DFT results

tetragonal IrRhAl$_{2}$ (110) in P4/mmm, d$_{slab}$ = 6.3 Å
functional: DFT (r2SCAN)
surface energy: 2.13 J/m²